First-principles data

compound	space group	case	method	remark	result	observed
tetragonal Ni3Fe	I4/mmm	Mn_Fe, 1 out of 8	DFT-PBE	-	density of states within about 0.4 eV of the Fermi level 0.994 states/eV per atom; spin polarisation near the Fermi level -52.00 %; net spin moment of the cell 37.47 μB; largest spin moment on one atom 3.143 μB	-
stannite-type copper cobalt tin sulphide	-	Fe_Co, 1 out of 4	WC	doubtful: it includes the strain energy of another functional's geometry	substitution energy -0.3 eV	-
tetragonal ordered In0.5Al0.5P	P-4m2	-	DFT (LDA)	doubtful: it includes the strain energy of another functional's geometry	formation energy -0.4 eV per atom	-
MgAl2S2Se2	I41md	neutral Se interstitial, 28-atom cell	DFT (r2SCAN)	-	calculated widest gap near the Fermi level 1.421 eV; calculated gap between filled and empty levels 1.421 eV	-
3C-aluminium nitride	-	(110) face, t_film = 6.2 Å	PBE+D3(BJ)	-	electron affinity 3.2 eV	AlN (wurtzite, P63mc): electron affinity 1.9 eV (298 K)
In2PBr	Pmn21	sheet, 1 layer	PBE+D3(BJ)	-	formation energy -0.3 eV per atom	-
trigonal KTlCl2	P-3m1	(10-10) face, t_film = 11.2 Å	DFT-PBEsol	-	ionization potential 6.1 eV	-
Heusler TiFe2Sn	-	Al_Sn, 12.5% Al doping	DFT (LDA)	-	density of states within about 0.4 eV of the Fermi level 0.449 states/eV per atom	-
alpha-tellurium(I) iodide	-	2D sheet, 2-layer stack	PBE0@PBE	-	electron affinity 4.2 eV	-
alpha-quartz silicon(IV) oxide	P3121	Al_Si, 1 out of 9	MACE-MPA-0 (machine-learned potential)	-	substitution energy 1.6 eV	-
tetragonal MnFeSe2	P-4m2	2D sheet, 2-layer stack	DFT-PBE	-	calculated band gap 0.0 eV	-
zinc-blende magnesium selenide	-	(110) face, t_film = 12.6 Å	HSE06@PBE	-	calculated band gap 3.7 eV	bulk MgSe (zinc blende, F-43m): band gap 4.05 eV (300 K)
tetragonal Ba3ZrSnO7	I4mm	neutral V_O (next to 1 Sn), 24-atom supercell, elemental reference states	DFT-PBE	-	formation energy 4.3 eV	-
RuCoAl2	P4/mmm	(110) surface, 8.2 Å film	DFT-PBEsol	-	density of states within about 0.2 eV of the Fermi level 0.948 states/eV per atom	-
In2Al2SSe3	P3m1	-	r2SCAN+D3(BJ)	-	calculated band gap 1.4 eV	-
rhombohedral Al4Zr2C5	R-3m	-	DFT-PBEsol	-	density of states within about 0.4 eV of the Fermi level 0.174 states/eV per atom	-